Calculated properties

[r2SCAN meta-GGA] CsLi₄BaSrLaAl₁₂N₁₆ (space group I4̄, no. 82): shear modulus = 90 GPa, Young's modulus = 220 GPa
[HSE06 hybrid DFT] SiO₂ (silicon(IV) oxide) (space group I4₁/amd, no. 141): computed band gap = 8.36 eV [lab value: SiO2 (hexagonal, P3121): band gap 8.9 eV (direct)]
[r2SCAN meta-GGA] RbLuO₂(101̄7) surface (space group R3̄m, no. 166): surface energy = 0.66 J/m²
[r2SCAN meta-GGA] Ti₃C₂N (space group P3̄m1, no. 164): density = 5.07 g/cm³, energy above competing phases = 7 meV/atom, cohesive energy = 7.01 eV/atom, states at Fermi level = 0.22 per eV per atom
[r2SCAN meta-GGA] OsBe₅(110) surface (space group F4̄3m, no. 216): work function = 4.90 eV
[r2SCAN meta-GGA] BiP₇(110) surface (space group P2₁3, no. 198): surface energy = 0.22 J/m²
[r2SCAN meta-GGA] RhSnBr₅ (space group P2₁, no. 4): volume = 34.6 Å³ per atom
[r2SCANh] Ga32As8P23N (space group P-42m): computed band gap with spin-orbit coupling = 1.56 eV, density = 4.53 g/cm³, energy above competing phases = 30 meV/atom
[r2SCAN meta-GGA] Li₄Cu₂AsP (space group Pmn2₁, no. 31): density = 3.15 g/cm³, energy above competing phases = 94 meV/atom, cohesive energy = 3.07 eV/atom
[HSE06 hybrid DFT] PuB₂O₆ (space group C2/c, no. 15): computed least direct gap = 3.59 eV, computed band gap with spin-orbit coupling = 3.53 eV
[r2SCAN meta-GGA] olivine-type CaYGaO4 (space group Pnma), (121) surface (remark: may be polar): surface energy = 1.48 J/m²
[a calculation of effective masses (r2SCAN on HSE06's structure, without spin-orbit coupling)] 6H-SiC (space group P63mc): density-of-states mass of the electrons = 1.87 mₑ, density-of-states mass of the holes = 2.40 mₑ, mean hole mass = 1.20 mₑ, electrons' least distance to the next band, among the states near their edge = 0.00 eV, electron mass in the lightest direction = 0.36 mₑ, electron mass in the heaviest direction = 2.03 mₑ [lab value: hole mass 1 m_e (6H), electron mass 0.69 m_e (6H)]
[r2SCAN+U] CsCu₃Co₄Ge₂O₁₂ (space group P321, no. 150): bulk modulus = 97 GPa
[r2SCAN meta-GGA] RbNaSm2O4 (space group P63/mmc): static permittivity that screens a point charge = 15.3
[r2SCAN meta-GGA] Tl₃₁Ga(P₂O₇)₈ (space group P3, no. 143), ISPIN = 1: density = 7.42 g/cm³, cohesive energy = 4.47 eV/atom
[HSE06 hybrid DFT] NaP (sodium monophosphide) (space group P2₁2₁2₁, no. 19): computed band gap = 1.57 eV
[r2SCAN meta-GGA] Be₃Ga₂Si₆O₁₈ (space group C2, no. 5): density = 3.04 g/cm³, energy above competing phases = 64 meV/atom, cohesive energy = 6.11 eV/atom
[r2SCAN meta-GGA] AlP₂O₆NH₃F(011̄1) surface (space group P3, no. 143): surface energy = 0.52 J/m²
[HSE06 hybrid DFT] MgBeAl₂Si₂N₆ (space group P2₁, no. 4): computed least direct gap = 6.28 eV
[HSE06 hybrid DFT] MgBe3Te4 (space group I-42m): computed least direct gap = 2.74 eV
[r2SCAN meta-GGA] Mg4Cd4Se3S5 (space group P-4m2), (100) surface: surface energy = 0.51 J/m²
[r2SCAN meta-GGA] NaHf₃Zr₆Al₆C₁₂Bi₂ (space group P3̄m1, no. 164): density = 7.27 g/cm³, energy above competing phases = 34 meV/atom, cohesive energy = 6.42 eV/atom, states at Fermi level = 0.18 per eV per atom
[r2SCAN meta-GGA] V4WMo3O22 (space group P1): shear modulus = 31 GPa, Young's modulus = 76 GPa
[r2SCAN meta-GGA] Al35NbN36 (space group P3m1): density = 3.38 g/cm³, energy above competing phases = 50 meV/atom, cohesive energy = 5.80 eV/atom
[HSE06 hybrid DFT] Li₄Ag₁₉GaBr₂₄ (space group P3m1, no. 156): computed band gap = 1.98 eV
[r2SCAN meta-GGA] NbV₃C₂(013) surface (space group Imma, no. 74): work function = 4.28 eV
[r2SCAN meta-GGA] Nb5Ge3 (space group I4/mcm), (411) surface: surface energy = 2.15 J/m²
[HSE06 hybrid DFT] Cs2Ba3Mo3Re2O20 (space group I-42d): computed least direct gap = 4.71 eV
[HISS] Lu₂Zn₆Th₂O₆S₇ (space group P3m1, no. 156): computed band gap by HISS = 1.02 eV, computed excess of the least direct gap over the band gap by HISS = 0.00 eV
[r2SCAN meta-GGA] Ni₉IrGe₂ (space group Cmmm, no. 65): bulk modulus = 214 GPa
[r2SCAN meta-GGA] TaNiPt (space group I4mm, no. 107): formation energy = -0.58 eV per atom
[r2SCAN+U] CuNiVO₄ (space group P1̄, no. 2): net magnetic moment = 0.00 μB per atom